Simulation summary

formula; space group; system; theory; remark; result
Ta5WMo6; Immm; -; HISS; -; calculated E_gap 0.00 eV
Hf2Ti3Nb3C4; P3m1; neutral Ti vacancy (site 1 of 3), 48-atom cell, from the pure elements; PBEsol; -; E_f 4.72 eV
ZrTi2Ir2RhIn3; Amm2; -; r2SCAN+SOC; doubtful: it includes the strain energy of another functional's geometry; E_f -0.64 eV atom⁻¹
Sc3Sb2Te; -; (010) film, about 12 Å thick ({110} on the underlying cubic axes); PBEsol; -; mean density of states in a window of roughly ±0.2 eV centred on EF 0.666 states/eV per atom
TaCo3 (100) surface; I4/mmm; 5.4 Å thick film; PBEsol; -; "average nearest-neighbour interatomic distance 2.483 Å; z_max − z_min of the slab's atomic positions 3.624 Å; shortest interatomic distance d_min 2.446 Å"
ordered Mg1.5Zn0.5ScAu; P-4m2; Ga_Zn, 1 in every 4 substituted; r2SCAN+rVV10; -; energy of substitution -0.43 eV
Sc2InN3 (010) surface; Pmmn; 4.5 Å thick film; r2SCAN; -; surface energy γ 1.16 J/m²
MgNiP2O7; C2; -; DD-RSH-CAM; -; "calculated maximum gap around the Fermi energy 9.005 eV; calculated energy gap between occupied and unoccupied states 9.005 eV; largest atomic spin magnetic moment 1.861 μB"
Ba2Sr2Zn (101) surface; I4/mmm; 12.1 Å thick film; r2SCAN+SOC; doubtful: it includes the strain energy of another functional's geometry; surface energy γ 0.50 J/m²
Pd2AuSn4; R-3m; neutral Va_Sn (6-fold site), 28-atom host supercell; rev-vdW-DF2; -; mean density of states in a window of roughly ±0.4 eV centred on EF 0.381 states/eV per atom
In3Te4; R-3m; Ir substituting for In (site 2 of 2), 1 in 12; BEEF-vdW; -; mean density of states in a window of roughly ±0.4 eV centred on EF 0.275 states/eV per atom
layered perovskite SRO214; I4/mmm; K_Sr, 1 in every 10 substituted; PBEsol; -; energy of substitution 2.79 eV
Li3SbNi2O6; C2/m; (010) surface, 8.9 Å film; PBEsol; -; magnetization M 0.33 Bohr magnetons per atom
CsNaTe (100) surface; P4/nmm; 7.9 Å thick film; PBEsol; -; CBM depth below vacuum 2.23 eV
Rb2VSe5; C2; -; PBEsol+DMFT; not the ground state; "maximum dynamically screened moment of a d shell in the paramagnetic state 1.097 μB; largest unscreened (instantaneous) d-shell local moment 1.920 μB"
AgIn4SbSe8; R3m; neutral Va_Se (next to 3 In and 1 Sb), 28-atom host supercell; PBEsol; -; mean density of states in a window of roughly ±0.4 eV centred on EF 0.122 states/eV per atom
LaRu2AlO6 (110) surface; Pmn2_1; 8.9 Å thick film; SG4; -; VBM depth below vacuum 3.82 eV
Hf6VAs2; P31m; Zr_Hf (12-fold site), 1 in every 18 substituted; r2SCAN; -; mean density of states in a window of roughly ±0.4 eV centred on EF 0.715 states/eV per atom
Ge3AsP2; C2/m; -; SCAN+rVV10; -; "calculated maximum gap around the Fermi energy 0.905 eV; calculated energy gap between occupied and unoccupied states 0.905 eV"
Cs2TaBr6; Fm-3m; -; PBEsol; without LO-TO splitting; highest phonon wavenumber at q = 0 (without LO–TO splitting) 206 cm⁻¹
K2NiF4-type C2S; -; Mo_Si, 1 in every 5 substituted; r2SCAN; doubtful: the run may have ended in a false, metastable or unconverged electronic or spin state; energy of substitution 3.96 eV
ordered Cs0.5Rb0.5ZnP (11-20) surface; P-3m1; 8.1 Å thick film; HSE06; -; calculated smallest direct gap 1.977 eV
Mg6AuZn; I4/mmm; (100) surface, 4.6 Å film; MACE-MPA-0 (machine-learned potential); -; surface energy γ 0.70 J/m²
Sc3Ga4Ge2 (10-10) surface; P-62m; 17.8 Å thick film; PET-MAD-S 1.6 (machine-learned potential); -; surface energy γ 0.92 J/m²